rev-vdW-DF2 predicts that Al-terminated NiAl(100) with an adlayer of CH3 (periodic surface cell of 1.0 square nanometres) (remark: a forced packing, past saturation) has a work function of the adsorbate-covered surface at 12.1 per nm² of 5.02 eV and an average QTAIM (Bader) charge per adsorbate at 12.1 nm⁻² of -0.67 e.
rev-vdW-DF2//r²SCAN+rVV10 gives clean Au(111) (in-plane supercell area: 0.87 nm2) a vacuum level relative to the Fermi level of 5.44 eV.
PBEsol on rescaled r²SCAN geometries gives a free-standing 0.65 nm thick (11-20) film of MoP (P-6m2) (4 atomic layers, with 5.6 O atoms/nm² adsorbed in an ordered layer on the top face) (remark: this method missed its lab check on elements' work functions) an average work function of the top and bottom surfaces of 5.32 eV.
RPBE//r²SCAN+rVV10 gives F-covered HfN(100) at a coverage of 2.5 F atoms/nm², starting from the clean surface (in-plane supercell area: 0.81 nm2) a vacuum level relative to the Fermi level of 3.54 eV and a Δφ vs. the unmodified surface of 1.32 eV.
RPBE//r²SCAN+rVV10 gives a restructured form of adsorbate-free C54-TiSi2(001) after adsorbing 3.8 O per nm² (in-plane supercell area: 1.57 nm2) (remark: a rebuilt layer, which a real surface needn't reach) a vacuum level relative to the Fermi level of 4.34 eV and a Δφ vs. the unmodified surface of 0.04 eV.
rev-vdW-DF2//r²SCAN+rVV10 predicts that initially bare Rh(111), after adsorbing 8.0 S per nm² (0.75 nm² cell) (remark: r2SCAN+rVV10 missed its lab check on level shifts; r2SCAN+rVV10's magnetism here may be an artefact) has a vacuum level relative to the Fermi level of 5.04 eV and a Δφ vs. the unmodified surface of -0.40 eV.
rev-vdW-DF2 predicts that an adlayer of atomic O on Al-terminated D023-ZrAl3(110) (periodic surface cell of 1.47 square nanometres) has a work function of the adsorbate-covered surface at 0.7 per nm² of 4.22 eV and an average QTAIM (Bader) charge per adsorbate at 0.7 nm⁻² of -1.65 e.
rev-vdW-DF2 gives surface-bound NH2 on the mixed Si/Ti-terminated (0001) plane of Ti5Si3 (periodic surface cell of 1.44 square nanometres) (remark: the program warned about an electronic state) a work function of the adsorbate-covered surface at 0.7 per nm² of 4.27 eV, an average QTAIM (Bader) charge per adsorbate at 0.7 nm⁻² of -0.68 e, a work function of the adsorbate-covered surface at 2.8 per nm² of 3.50 eV, an average QTAIM (Bader) charge per adsorbate at 2.8 nm⁻² of -0.69 e, a work function of the adsorbate-covered surface at 4.2 per nm² of 3.71 eV and an average QTAIM (Bader) charge per adsorbate at 4.2 nm⁻² of -0.57 e.
RPBE//r²SCAN+rVV10 gives O/Ag(100) with 0.8 O atoms nm⁻² adsorbed on the originally clean surface (in-plane supercell area: 1.33 nm2) (remark: r2SCAN+rVV10 missed its lab check on level shifts) a vacuum level relative to the Fermi level of 4.20 eV and a Δφ vs. the unmodified surface of 0.15 eV.
PBEsol on rescaled r²SCAN geometries gives a free-standing 0.81 nm diameter [100] nanowire of Ni2Si (Pnma) (24 atoms per repeat, as Ni16Si8) (remark: this method missed its lab check on elements' work functions; partly reconstructed from the ideal cut) a workfunction ϕ of 4.86 eV.
RPBE on rescaled r²SCAN geometries predicts that an unsupported (010) film with a thickness of 1.16 nm, made of AlCu3 (Pmmn) (9-layer slab with symmetric mixed Al/Cu termination, a shorter than b) (remark: this method missed its lab check on elements' work functions) has a workfunction ϕ of 4.14 eV.
rev-vdW-DF2 predicts that surface-bound AlCl on the mixed Al/Ru-terminated (110) plane of RuAl (periodic surface cell of 1.01 square nanometres) (remark: at best metastable in rev-vdW-DF2; a forced packing, past saturation) has a work function of the adsorbate-covered surface at 12.8 per nm² of 5.65 eV.